First-principles data

At the r²SCAN level, a (001)-oriented surface of tetragonal LaRuGe (#129) shows a work function Φ of 2.21 eV.
According to r²SCAN, a (0001)-oriented surface of hexagonal CsPt2Au (#194) has a work function Φ of 1.28 eV.